Computed values

PBEsol gives Ge2HfSiN4O2 [P1] (remark: doubtful: the cell and its end members may not have kept one structure) an energy of mixing from GeSiN2O and GeHfN2O in the Cm structure of 31.71 meV/atom.
HSE06 predicts that a neutral vacancy on the S sublattice (V(S)) (site 3 of 4) in ordered In0.25Ga0.75S [P3m1] (periodic cell with 32 atoms) has a theoretical widest gap near the Fermi level of 0.941 eV and a theoretical gap between filled and empty levels of 0.941 eV.
PBEsol gives KLiTaNbO6 [C2] a mean distance from Ta to its 6 nearest neighbours of 1.998 Å and a mean distance from Nb to its 6 nearest neighbours of 1.983 Å.
revPBE gives the ordered Ga0.5Al0.5N (11-20) surface [P3m1] (6.3 Å thick film) an ionization energy of 5.65 eV.
rev-vdW-DF2 predicts that GeBiSbTe4 [R3m] has a volume of 31.9 Å³ per atom.
PET-OMat-S (machine-learned potential) predicts that Rb-site Ba (Ba(Rb)) in CsRbSb2O6 [Fm-3m] (1-in-4 replacement) has a substitution energy of -4.53 eV.
PBE predicts that ordered Ga0.5Al0.5Sb [Cm] has a lattice constant a of 14.57 Å, a lattice constant b of 4.396 Å, a lattice constant c of 7.607 Å, a density of 4.710 g/cm³, a mean distance to the nearest neighbour of 2.689 Å and a β of the conventional cell of 100.1 °.
PET-MAD-S 1.6 (machine-learned potential) predicts that the AgAl (11-20) surface [P-6m2] (5.8 Å thick film) has a surface energy of 0.99 J/m².
PBE predicts that the (100) surface of Sc2O3 [C2/m] (5.6 Å film) has an ionization energy of 6.17 eV.
PBEsol gives Al-site Si (Si(Al)) (next to 2 Al, 3 As and 3 P) in In2Al4PAs5 [P3m1] (1-in-12 replacement) a lattice constant a of 3.777 Å, a lattice constant c of 18.72 Å, a mean distance from the doped site to its 8 nearest neighbours of 2.651 Å and a change in volume per atom of -0.095 %.
PBE predicts that Mn-site Fe (Fe(Mn)) (site 1 of 2) in YMn2O4 [C2/c] (25% Fe doping) (remark: not the ground state) has a net spin moment of the cell of 17 μB and a largest spin moment on one atom of 4.394 μB.
PBEsol predicts that the (100) surface of CeNi2GaAs [I4mm] (6.1 Å film) has a surface energy of 1.61 J/m².
r2SCAN predicts that a neutral Mo vacancy (site 1 of 2) in TiMo3S8 [P-6m2] (36-atom cell) has a density of states within about 0.4 eV of the Fermi level of 0.316 states/eV per atom.
MACE-MPA-0 (machine-learned potential) gives ScInAl2O6 [Cm] (remark: doubtful: the cell and its end members may not have kept one structure) an energy of mixing from InAlO3 and ScAlO3 in the Cm structure of 12.42 meV/atom.
LDA predicts that Cd4SSeTe2 [Pmm2] has a bulk modulus of 52 GPa.
LDA predicts that the ordered In0.4Ga0.6As (11-20) surface [R3m] (8.2 Å thick film) has an ionization energy of 5.01 eV.